Computed values

PBEsol gives monoclinic La4LiGaO8 (C2/m) an E_form of -3.09 eV atom⁻¹. rigid-ion Morse (force field) predicts that BaSc2ZrO6 (R32) has an average volume per atom of 13.2 Å3/atom. HSE06@PBE gives trigonal Cd3HgZn2Se6 (P3m1) a theoretical energy band gap of 0.92 eV. MACE-MPA-0 (machine-learned potential) predicts that trigonal ordered Zr0.5Ti0.5O2 (P-3m1) (remark: doubtful: it includes the strain energy of another functional's geometry) has an E_form of -3.08 eV atom⁻¹. In the lab, ZrTiO4 (Pbcn) shows a formation enthalpy of -2024.1 kJ/mol (298 K). vdW-DF-cx predicts that Ba2ZrPbO6 (P4/mmm) (on the lattice of Ba2TiPbO6) has a theoretical energy band gap of 1.79 eV. PBEsol predicts that rhombohedral MgZnSn2O6 (R3) has a m_e* of 0.24 m₀. CHGNet 0.3.0+D3(BJ) (machine-learned potential) gives monoclinic InAlS3 (Cm) (-3% uniaxial strain along [010], other dimensions held) a ΔE vs. the undeformed cell of 4.699 meV/atom and a σ (uniaxial, tension positive) of -2.754 GPa. WC gives cubic VFeSb (on the lattice of NbFeSb) a bulk modulus B_0 of 59 GPa. WC predicts that cubic perovskite SrNbO3 (Pm-3m) (remark: doubtful) has a N(E) within ~0.2 eV of E_F of 0.237 states/eV per atom. LDA gives rhombohedral K2TaNbO6 (R3m) (-2.25% biaxial strain in the (0001) plane) (remark: doubtful) a m_e* of 0.44 m₀. LAK gives monoclinic PtNi3Si4 (Pm) (+1.5% biaxial strain in the (001) plane) a N(E) within ~0.2 eV of E_F of 0.241 states/eV per atom. PBEsol gives tetragonal BaPbTi2O6 (P4/mmm) an average volume per atom of 12.3 Å3/atom.